* NbWCN (space group P3m1): MACE-MPA-0 (machine-learned potential) atomic volume 10.7 Å³/atom
* RhCoRu₂ (space group Pmm2, orthorhombic): DFT (PBEsol) (remark: not the ground state) formation energy 0.07 eV atom⁻¹
* greenockite (cadmium monosulfide): GW (G₀W₀@PBEsol) calculated minimum vertical band gap 1.986 eV [experiment: band gap = 2.42 eV (hexagonal)]
* SnZn₂GeO₆ (space group R3, rhombohedral): rigid-ion Morse (force field) atomic volume 10.2 Å³/atom